Computed values

[AM05] Cu2InGa5P4S4 (I-42m) (remark: doubtful: it includes the strain energy of another functional's geometry): energy of mixing from CuIn3P2S2 and CuGa3P2S2 in the P-4m2 structure = 13.73 meV/atom